First-principles data

- imidazole adsorbed on Ru(0001), with a full layer of H in fcc hollows, associative (non-dissociative) adsorption at 0.99 nm⁻²: r²SCAN+rVV10 shortest nonbonded C···Ru distance between adsorbate C and surface Ru 3.62 Å